{"formula": "rock-salt ZnS", "sg": "Fm-3m", "xc": "PET-OMat-S (machine-learned potential)", "energy relative to the R3m (form 1) structure [meV/atom]": 321.4}